Simulation summary

| formula | space group | system | theory | remark | result | lab value |
|---|---|---|---|---|---|---|
| HfZr2CN2 | Immm | neutral point defect V_N, 30-atom cell | GGA-PBE | - | N(E) within ~0.4 eV of E_F 0.273 states/eV per atom | - |
| Ni2GaAl | Fm-3m | (110) slab, 6.1 Å film | r²SCAN | - | N(E) within ~0.2 eV of E_F 0.501 states/eV per atom | - |
| wurtzite CdSe | P63mc | (10-10) surface, 7.4 Å film | PBEsol+D3(BJ) | - | VBM depth below vacuum 5.69 eV | CdSe (wurtzite, P63mc): ionisation energy = 6.5 eV |
| TaNbN2 | Imm2 | - | vdW-DF-C09 | doubtful: it includes the strain energy of another functional's geometry | enthalpy of formation -1.64 eV atom⁻¹ | - |